compound	symmetry	system	measured	theory	result
YZn2Ga	Cmcm	-	-	r2SCAN meta-GGA	theoretical density 6.616 g cm⁻³; nearest-neighbor distance averaged over all atoms 2.668 Å; unit cell dimension a 4.348 Å; cell length b 10.19 Å; lattice constant c 6.560 Å; average nearest-neighbor distance at the 11-coordinate Ga site 2.910 Å
Al3In2P2Sb3	Cm	-	-	r2SCAN meta-GGA	theoretical density 4.416 g cm⁻³; nearest-neighbor distance averaged over all atoms 2.496 Å; unit cell dimension a 14.14 Å; cell length b 4.298 Å; lattice constant c 10.46 Å; ∠(a, c) of the conventional cell 119.2 degrees
MgZn5	P-62m	-	-	r2SCAN meta-GGA	theoretical density 6.311 g cm⁻³; nearest-neighbor distance averaged over all atoms 2.658 Å; unit cell dimension a 5.023 Å; lattice constant c 4.230 Å; average nearest-neighbor distance at the 12-coordinate Mg site 2.915 Å
trigonal SnCsPBr6	P312	-	-	r2SCAN meta-GGA	theoretical density 3.451 g cm⁻³; nearest-neighbor distance averaged over all atoms 2.752 Å; unit cell dimension a 7.253 Å; lattice constant c 8.049 Å; average nearest-neighbor distance at the 6-coordinate P site 2.594 Å
triclinic C7H9NO2Se	P1	-	-	r2SCAN+D3(BJ)	theoretical density 1.859 g cm⁻³; nearest-neighbor distance averaged over all atoms 1.187 Å; unit cell dimension a 5.084 Å; cell length b 8.276 Å; lattice constant c 9.849 Å; average nearest-neighbor distance at the 4-coordinate Se site 1.737 Å
cubic mercurous fluoride	F-43m	-	HgF (I4/mmm): density = 8.73 g/cm³ (given as specific gravity)	r2SCAN+D3(BJ)	theoretical density 8.521 g cm⁻³; nearest-neighbor distance averaged over all atoms 2.404 Å; unit cell dimension a 5.552 Å; minimum Hg–neighbor distance d_min 2.404 Å
monoclinic Bi4LiSb3O14	C2/c	-	-	r2SCAN meta-GGA	theoretical density 8.039 g cm⁻³; nearest-neighbor distance averaged over all atoms 2.025 Å; unit cell dimension a 13.02 Å; cell length b 7.564 Å; lattice constant c 12.26 Å; ∠(a, c) of the conventional cell 101.4 degrees
monoclinic Sc2Sr3BaO6	C2	-	-	DFT (PBEsol)	theoretical density 5.016 g cm⁻³; nearest-neighbor distance averaged over all atoms 2.233 Å; unit cell dimension a 6.683 Å; cell length b 10.18 Å; lattice constant c 6.584 Å; ∠(a, c) of the conventional cell 119.9 degrees
rhombohedral Pb6Sn7Si	R3m	-	-	r2SCAN meta-GGA	theoretical density 6.758 g cm⁻³; nearest-neighbor distance averaged over all atoms 2.843 Å; unit cell dimension a 4.687 Å; lattice constant c 81.44 Å; average nearest-neighbor distance at the 4-coordinate Pb site 2.921 Å
rhombohedral GaAgPdBa	R3m	-	-	r2SCAN meta-GGA	theoretical density 6.971 g cm⁻³; nearest-neighbor distance averaged over all atoms 2.817 Å; unit cell dimension a 4.510 Å; lattice constant c 17.09 Å; average nearest-neighbor distance at the 6-coordinate Ag site 2.749 Å
rhombohedral Rh4As4Te3Se	R3	-	-	HSE06 hybrid DFT	theoretical density 8.571 g cm⁻³; nearest-neighbor distance averaged over all atoms 2.501 Å; unit cell dimension a 8.606 Å; lattice constant c 10.63 Å; average nearest-neighbor distance at the 6-coordinate Rh site 2.540 Å
tetradymite (Bi2STe2)	R-3m	-	density = 7.3 g/cm³ (tetradymite), a = 4.238, c = 29.589 Å (tetradymite)	r2SCAN+rVV10	theoretical density 7.333 g cm⁻³; nearest-neighbor distance averaged over all atoms 3.019 Å; unit cell dimension a 4.261 Å; lattice constant c 30.48 Å; average nearest-neighbor distance at the 6-coordinate Bi site 3.022 Å
trigonal Cr2AsTe6	P-31m	-	-	DFT (PBEsol)	theoretical density 6.905 g cm⁻³; nearest-neighbor distance averaged over all atoms 2.676 Å; unit cell dimension a 6.833 Å; lattice constant c 5.618 Å; average nearest-neighbor distance at the 6-coordinate As site 2.834 Å
O3-lithium chromium oxide	-	(11-20)-layered antiferromagnetic order	-	DFT (PBEsol)	theoretical density 4.452 g cm⁻³; nearest-neighbor distance averaged over all atoms 2.002 Å
orthorhombic Ru3Ni2Sc6	Immm	-	-	r2SCAN meta-GGA	theoretical density 6.030 g cm⁻³; nearest-neighbor distance averaged over all atoms 2.715 Å; unit cell dimension a 4.509 Å; cell length b 6.249 Å; lattice constant c 13.49 Å; average nearest-neighbor distance at the 8-coordinate Ni site 2.750 Å
monoclinic Pt3VS8	C2/m	-	-	rVV10	theoretical density 6.498 g cm⁻³; nearest-neighbor distance averaged over all atoms 2.423 Å; unit cell dimension a 12.09 Å; cell length b 3.563 Å; lattice constant c 12.05 Å; ∠(a, c) of the conventional cell 118.5 degrees
orthorhombic Ag2PdSe	Cmcm	-	-	r2SCAN meta-GGA	theoretical density 8.979 g cm⁻³; nearest-neighbor distance averaged over all atoms 2.551 Å; unit cell dimension a 8.158 Å; cell length b 6.230 Å; lattice constant c 5.838 Å; average nearest-neighbor distance at the 6-coordinate Se site 2.634 Å
monoclinic Ba5N2SeS	Cm	-	-	HSE06 hybrid DFT	theoretical density 4.999 g cm⁻³; nearest-neighbor distance averaged over all atoms 2.718 Å; unit cell dimension a 14.38 Å; cell length b 5.506 Å; lattice constant c 7.940 Å; ∠(a, c) of the conventional cell 119.2 degrees
rhombohedral BeHg3Te4	R3m	-	-	DFT (PBEsol)	theoretical density 7.406 g cm⁻³; nearest-neighbor distance averaged over all atoms 2.672 Å; unit cell dimension a 4.452 Å; lattice constant c 43.95 Å; average nearest-neighbor distance at the 4-coordinate Be site 2.586 Å
orthorhombic AlGaP2	Pmm2	-	-	r2SCAN meta-GGA	theoretical density 3.232 g cm⁻³; nearest-neighbor distance averaged over all atoms 2.364 Å; unit cell dimension a 3.864 Å; cell length b 3.864 Å; lattice constant c 16.37 Å; average nearest-neighbor distance at the 4-coordinate P site 2.365 Å
tetragonal HfY2N2S2	I4/mmm	-	-	DFT (PBEsol)	theoretical density 6.322 g cm⁻³; nearest-neighbor distance averaged over all atoms 2.357 Å; unit cell dimension a 4.121 Å; lattice constant c 13.87 Å; average nearest-neighbor distance at the 14-coordinate Y site 3.002 Å
ScNbZr2Ti4As4	Amm2	-	-	r2SCAN meta-GGA	theoretical density 6.490 g cm⁻³; nearest-neighbor distance averaged over all atoms 2.698 Å; unit cell dimension a 5.324 Å; cell length b 5.320 Å; lattice constant c 14.66 Å; average nearest-neighbor distance at the 5-coordinate Sc site 2.760 Å
trigonal Pt2Nb2VS10	P-3m1	-	-	r2SCAN+D3(BJ)	theoretical density 5.518 g cm⁻³; nearest-neighbor distance averaged over all atoms 2.418 Å; unit cell dimension a 3.429 Å; lattice constant c 28.01 Å; average nearest-neighbor distance at the 6-coordinate Nb site 2.483 Å
trigonal TaW2Se4Te2	P3m1	-	-	r2SCAN+rVV10	theoretical density 8.898 g cm⁻³; nearest-neighbor distance averaged over all atoms 2.624 Å; unit cell dimension a 3.378 Å; lattice constant c 21.15 Å; average nearest-neighbor distance at the 6-coordinate Ta site 2.776 Å